MgO (space group Fm-3m), interstitial F, charge -1, no free-carrier scattering, 1e20 defects/cm³ by HSE06 (partly with r²SCAN force constants) + T-matrix and Boltzmann transport (remark: the same calculation in r2SCAN missed its lab check on dopants that give free carriers; the defect's scattering is probably a little low) -> mean phonon-defect scattering rate from the force-constant change alone (2 THz) 1100 ns⁻¹, mean phonon-defect scattering rate from the force-constant change alone (3 THz) 500 ns⁻¹, mean phonon-defect scattering rate from the force-constant change alone (4 THz) 290 ns⁻¹, mean phonon-defect scattering rate from the force-constant change alone (6 THz) 340 ns⁻¹, mean phonon-defect scattering rate from the force-constant change alone (8 THz) 160 ns⁻¹, mean phonon-defect scattering rate from the force-constant change alone (12 THz) 220 ns⁻¹
zinc-blende Ge0.5Si0.5, hafnium-on-silicon substitution, ordered cell, neutral defect density 1e20 cm⁻³ by HSE06 (partly with r²SCAN force constants) + T-matrix and Boltzmann transport (remark: the same calculation in r2SCAN missed its lab check; from a small supercell, whose images affect the defect strongly; the real, disordered material conducts heat much less well) -> mean phonon-defect scattering rate from the force-constant change alone (0.5 THz) 0.066 ns⁻¹, mean phonon-defect scattering rate from the force-constant change alone (1 THz) 1.2 ns⁻¹, mean phonon-defect scattering rate from the force-constant change alone (1.5 THz) 9.1 ns⁻¹, mean phonon-defect scattering rate from the force-constant change alone (2 THz) 68 ns⁻¹, mean phonon-defect scattering rate from the force-constant change alone (3 THz) 150 ns⁻¹, mean phonon-defect scattering rate from the force-constant change alone (4 THz) 82 ns⁻¹
3C-SiC (space group F-43m, #216), hafnium-on-carbon substitution, 1×10²⁰ cm⁻³ neutral defects, hafnium relaxed off-site into a vacancy–interstitial-like configuration by r²SCAN + T-matrix and Boltzmann transport (remark: this method missed its lab check) -> mean phonon-defect scattering rate from the force-constant change alone (2 THz) 0.52 ns⁻¹, mean phonon-defect scattering rate from the force-constant change alone (3 THz) 3.8 ns⁻¹, mean phonon-defect scattering rate from the force-constant change alone (4 THz) 34 ns⁻¹, mean phonon-defect scattering rate from the force-constant change alone (6 THz) 110 ns⁻¹, mean phonon-defect scattering rate from the force-constant change alone (8 THz) 190 ns⁻¹, mean phonon-defect scattering rate from the force-constant change alone (12 THz) 160 ns⁻¹
zinc-blende GaAs (space group F-43m, #216), boron-on-gallium substitution, electrically neutral, 1x10^20 defects/cc by r²SCAN + T-matrix and Boltzmann transport (remark: this method missed its lab check) -> mean phonon-defect scattering rate from the force-constant change alone (0.5 THz) 0.0079 ns⁻¹, mean phonon-defect scattering rate from the force-constant change alone (1 THz) 0.15 ns⁻¹, mean phonon-defect scattering rate from the force-constant change alone (1.5 THz) 1.4 ns⁻¹, mean phonon-defect scattering rate from the force-constant change alone (2 THz) 12 ns⁻¹, mean phonon-defect scattering rate from the force-constant change alone (3 THz) 57 ns⁻¹, mean phonon-defect scattering rate from the force-constant change alone (4 THz) 4.3 ns⁻¹
BN (space group F-43m), Ti on B's site, charge +1, no free-carrier scattering, 1e20 defects/cm³ by PBEsol (partly with r²SCAN force constants) + T-matrix and Boltzmann transport (remark: the same calculation in r2SCAN missed its lab check on dopants that give free carriers; the defect's scattering is probably a little low; from a small supercell, whose images affect the defect strongly) -> mean phonon-defect scattering rate from the force-constant change alone (3 THz) 0.68 ns⁻¹, mean phonon-defect scattering rate from the force-constant change alone (4 THz) 2.4 ns⁻¹, mean phonon-defect scattering rate from the force-constant change alone (6 THz) 19 ns⁻¹, mean phonon-defect scattering rate from the force-constant change alone (8 THz) 130 ns⁻¹, mean phonon-defect scattering rate from the force-constant change alone (12 THz) 210 ns⁻¹, mean phonon-defect scattering rate from the force-constant change alone (16 THz) 120 ns⁻¹
zinc indium gallium oxide ZnInGaO4 (space group R3m, #160), magnesium-on-zinc substitution, ordered cell, neutral defect density 1e20 cm⁻³ by PBEsol (partly with r²SCAN force constants) + T-matrix and Boltzmann transport (remark: the same calculation in r2SCAN missed its lab check; the real, disordered material conducts heat much less well) -> mean phonon-defect scattering rate from the force-constant change alone (0.5 THz) 0.00034 ns⁻¹, mean phonon-defect scattering rate from the force-constant change alone (1 THz) 0.0053 ns⁻¹, mean phonon-defect scattering rate from the force-constant change alone (1.5 THz) 0.034 ns⁻¹, mean phonon-defect scattering rate from the force-constant change alone (2 THz) 0.13 ns⁻¹, mean phonon-defect scattering rate from the force-constant change alone (3 THz) 4.2 ns⁻¹, mean phonon-defect scattering rate from the force-constant change alone (4 THz) 7.0 ns⁻¹
zinc-blende BP, fluorine-on-phosphorus substitution, charge state 0, optimized geometry with off-center F, 1E20 defects/cc by r²SCAN + T-matrix and Boltzmann transport (remark: this method missed its lab check) -> mean phonon-defect scattering rate from the force-constant change alone (1.5 THz) 0.24 ns⁻¹, mean phonon-defect scattering rate from the force-constant change alone (2 THz) 0.95 ns⁻¹, mean phonon-defect scattering rate from the force-constant change alone (3 THz) 21 ns⁻¹, mean phonon-defect scattering rate from the force-constant change alone (4 THz) 100 ns⁻¹, mean phonon-defect scattering rate from the force-constant change alone (6 THz) 130 ns⁻¹, mean phonon-defect scattering rate from the force-constant change alone (8 THz) 130 ns⁻¹
zinc-blende GaP, indium-on-gallium substitution, electrically neutral, 1x10^20 defects/cc by HSE06 (partly with r²SCAN force constants) + T-matrix and Boltzmann transport (remark: the same calculation in r2SCAN missed its lab check) -> mean phonon-defect scattering rate from the force-constant change alone (0.5 THz) 0.0010 ns⁻¹, mean phonon-defect scattering rate from the force-constant change alone (1 THz) 0.018 ns⁻¹, mean phonon-defect scattering rate from the force-constant change alone (1.5 THz) 0.13 ns⁻¹, mean phonon-defect scattering rate from the force-constant change alone (2 THz) 0.86 ns⁻¹, mean phonon-defect scattering rate from the force-constant change alone (3 THz) 20 ns⁻¹
wurtzite ZnO (space group P63mc, #186), hafnium-on-zinc substitution, charge state +2, free-carrier scattering neglected, defect concentration 1 × 10²⁰ cm⁻³ by PBEsol (partly with r²SCAN force constants) + T-matrix and Boltzmann transport (remark: the same calculation in r2SCAN missed its lab check on dopants that give free carriers; the defect's scattering is probably a little low; the change in the bonds probably reaches beyond the atoms calculated; the longest shear waves are probably too slow) -> mean phonon-defect scattering rate from the force-constant change alone (0.5 THz) 0.50 ns⁻¹, mean phonon-defect scattering rate from the force-constant change alone (1 THz) 6.5 ns⁻¹
B3 AlSb, arsenic-on-aluminum substitution, electrically neutral, 1x10^20 defects/cc by HSE06 (partly with r²SCAN force constants) + T-matrix and Boltzmann transport (remark: the same calculation in r2SCAN missed its lab check; from a small supercell, whose images affect the defect strongly) -> mean phonon-defect scattering rate from the force-constant change alone (0.5 THz) 0.45 ns⁻¹, mean phonon-defect scattering rate from the force-constant change alone (1 THz) 16 ns⁻¹, mean phonon-defect scattering rate from the force-constant change alone (1.5 THz) 170 ns⁻¹, mean phonon-defect scattering rate from the force-constant change alone (2 THz) 75 ns⁻¹, mean phonon-defect scattering rate from the force-constant change alone (3 THz) 47 ns⁻¹
C (space group Fd-3m), interstitial Fe, charge +1, 1 unpaired electron, no free-carrier scattering, 1e20 defects/cm³ by PBEsol (partly with r²SCAN force constants) + T-matrix and Boltzmann transport (remark: the same calculation in r2SCAN missed its lab check on dopants that give free carriers; leaves out scattering by the defect's spin or reorientation; from a small supercell, whose images affect the defect strongly) -> mean phonon-defect scattering rate from the force-constant change alone (4 THz) 1.6 ns⁻¹, mean phonon-defect scattering rate from the force-constant change alone (6 THz) 11 ns⁻¹, mean phonon-defect scattering rate from the force-constant change alone (8 THz) 49 ns⁻¹, mean phonon-defect scattering rate from the force-constant change alone (12 THz) 250 ns⁻¹, mean phonon-defect scattering rate from the force-constant change alone (16 THz) 210 ns⁻¹, mean phonon-defect scattering rate from the force-constant change alone (24 THz) 200 ns⁻¹
wurtzite AlN, oxygen interstitial, charge state -2, free-carrier scattering neglected, defect concentration 1 × 10²⁰ cm⁻³ by HSE06 (partly with r²SCAN force constants) + T-matrix and Boltzmann transport (remark: the same calculation in r2SCAN missed its lab check on dopants that give free carriers; the defect's scattering is probably a little low) -> mean phonon-defect scattering rate from the force-constant change alone (2 THz) 2.3 ns⁻¹, mean phonon-defect scattering rate from the force-constant change alone (3 THz) 15 ns⁻¹, mean phonon-defect scattering rate from the force-constant change alone (4 THz) 76 ns⁻¹, mean phonon-defect scattering rate from the force-constant change alone (6 THz) 170 ns⁻¹, mean phonon-defect scattering rate from the force-constant change alone (8 THz) 140 ns⁻¹, mean phonon-defect scattering rate from the force-constant change alone (12 THz) 130 ns⁻¹
α-Al2O3 (space group R-3c, #167), cadmium-on-aluminum substitution, charge state -1, free-carrier scattering neglected, defect concentration 1 × 10²⁰ cm⁻³ by PBEsol (partly with r²SCAN force constants) + T-matrix and Boltzmann transport (remark: the same calculation in r2SCAN missed its lab check on dopants that give free carriers; the defect's scattering is probably a little low) -> mean phonon-defect scattering rate from the force-constant change alone (2 THz) 0.40 ns⁻¹, mean phonon-defect scattering rate from the force-constant change alone (3 THz) 2.2 ns⁻¹, mean phonon-defect scattering rate from the force-constant change alone (4 THz) 8.6 ns⁻¹, mean phonon-defect scattering rate from the force-constant change alone (6 THz) 100 ns⁻¹, mean phonon-defect scattering rate from the force-constant change alone (8 THz) 110 ns⁻¹, mean phonon-defect scattering rate from the force-constant change alone (12 THz) 150 ns⁻¹
monoclinic Ga2O3, nitrogen-on-oxygen substitution, threefold-coordinated O site with two tetrahedral Ga neighbors, +1 charge state, N displaced off-site, free-carrier scattering neglected, defect concentration 1×10²⁰ cm⁻³ by r²SCAN + T-matrix and Boltzmann transport (remark: this method missed its lab check on dopants that give free carriers; the defect's scattering is probably a little low) -> mean phonon-defect scattering rate from the force-constant change alone (1.5 THz) 0.81 ns⁻¹, mean phonon-defect scattering rate from the force-constant change alone (2 THz) 3.9 ns⁻¹, mean phonon-defect scattering rate from the force-constant change alone (3 THz) 15 ns⁻¹, mean phonon-defect scattering rate from the force-constant change alone (4 THz) 63 ns⁻¹, mean phonon-defect scattering rate from the force-constant change alone (6 THz) 79 ns⁻¹
hexagonal GaN, fluorine-on-nitrogen substitution, charge state +2, free-carrier scattering neglected, defect concentration 1 × 10²⁰ cm⁻³ by HSE06 (partly with r²SCAN force constants) + T-matrix and Boltzmann transport (remark: the same calculation in r2SCAN missed its lab check on dopants that give free carriers; the defect's scattering is probably a little low) -> mean phonon-defect scattering rate from the force-constant change alone (1 THz) 0.056 ns⁻¹, mean phonon-defect scattering rate from the force-constant change alone (1.5 THz) 0.35 ns⁻¹, mean phonon-defect scattering rate from the force-constant change alone (2 THz) 1.6 ns⁻¹, mean phonon-defect scattering rate from the force-constant change alone (3 THz) 75 ns⁻¹, mean phonon-defect scattering rate from the force-constant change alone (4 THz) 84 ns⁻¹, mean phonon-defect scattering rate from the force-constant change alone (6 THz) 66 ns⁻¹
zinc-blende InAs (space group F-43m, #216), silicon interstitial, charge state +2, free-carrier scattering neglected, defect concentration 1 × 10²⁰ cm⁻³ by r²SCAN + T-matrix and Boltzmann transport (remark: this method missed its lab check on dopants that give free carriers; the defect's scattering is probably a little low; the host's gap nearly or wholly closes in this functional) -> mean phonon-defect scattering rate from the force-constant change alone (0.5 THz) 0.021 ns⁻¹, mean phonon-defect scattering rate from the force-constant change alone (1 THz) 1.7 ns⁻¹, mean phonon-defect scattering rate from the force-constant change alone (1.5 THz) 50 ns⁻¹, mean phonon-defect scattering rate from the force-constant change alone (2 THz) 86 ns⁻¹